Computed values

Task: estimate the rev-vdW-DF2 result for H abstraction from H₂O* to give OH* and H* on Ru(0001) bearing 1.3 PhEt per nm² (1.59 nm² cell, PhEt: ethylbenzene) (remark: this method missed its lab check on clean surfaces' barriers; any barrier to entering the layer is left out).
Answer: energy of the transition state relative to the gas-phase reactant 0.04 eV

Q: What does rev-vdW-DF2 give for the reaction N2H4* → NH2NH* + H* on Mo(110) precovered with 8.9 Cl per nm² (1.12 nm² cell) (remark: this method missed its lab check on clean surfaces' barriers; the barrier may be too high, as the path starts above the reactants' lowest state; the layer rearranges into a higher form than its reference, and a lower one may exist)?
A: The energy of the transition state relative to the gas-phase reactant is 0.55 eV and the energy of the transition state less that on the clean surface, both relative to the gas is 1.70 eV.